First-principles data

- rock-salt ZnO (Fm-3m), (001) surface, 8.5 Å film: DFT (LDA) calculated energy band gap 0.81 eV [expt.: bulk ZnO (P63mc): band gap = 3.4 eV (298 K)]